Simulation summary

formula; case; method; remark; result
(Sr, Zr) co-substituted perovskite BaTiO3 (1 Sr on Ba sites and 1 Zr on Ti sites per 8 formula units); SQS, no configurational averaging, zero stress, space group: R3m; r2SCAN+rVV10; not checked against measurements; "O weight at the valence band maximum (VBM) 0.99; Ti-projected weight of the conduction band edge 0.86; O-projected weight of the conduction band edge 0.10"
(Ba, Hf) co-substituted perovskite CaTiO3 (6 Ba on Ca sites and 6 Hf on Ti sites per 8 formula units); one SQS supercell relaxed to zero stress, P1 symmetry; r2SCAN+rVV10; not checked against measurements; "O weight at the valence band maximum (VBM) 0.99; Ti-projected weight of the conduction band edge 0.68; Hf-projected weight of the conduction band edge 0.21; O-projected weight of the conduction band edge 0.07"
perovskite BaTiO3 with 3 Y for Ba and 3 Al for Ti in 8 formula units; one quasi-random cell, stress-free, space group P1; r2SCAN+rVV10; not checked against measurements; "O weight at the valence band maximum (VBM) 0.96; Ti-projected weight of the conduction band edge 0.91; O-projected weight of the conduction band edge 0.08"
Mg-alloyed rock-salt CaO containing 4 Mg in place of Ca per 16 formula units; SQS, no configurational averaging, zero stress, space group: Cm; r2SCAN+rVV10; not checked against measurements; "O weight at the valence band maximum (VBM) 0.98; Ca-projected weight of the conduction band edge 0.95"
perovskite GdScO3; (111) film at +2% biaxial strain, space group P21/c; r2SCAN+rVV10; "not checked against measurements; 4f levels left out"; "O weight at the valence band maximum (VBM) 0.94; Sc-projected weight of the conduction band edge 0.79; Gd-projected weight of the conduction band edge 0.15; O-projected weight of the conduction band edge 0.06"
perovskite-phase SrTiO3 with Pb occupying 1 of the Sr sites in 8 formula units; stress-free, space group R3; r2SCAN+rVV10; not checked against measurements; "O weight at the valence band maximum (VBM) 0.97; Ti-projected weight of the conduction band edge 0.92; O-projected weight of the conduction band edge 0.05"
a (100) superlattice of anatase TiO2 and GeO2; 2 and 2 cation planes in turn, stress-free, space group Pmna; r2SCAN+rVV10; not checked against measurements; "O weight at the valence band maximum (VBM) 0.98; Ti-projected weight of the conduction band edge 0.56; O-projected weight of the conduction band edge 0.25; Ge-projected weight of the conduction band edge 0.19"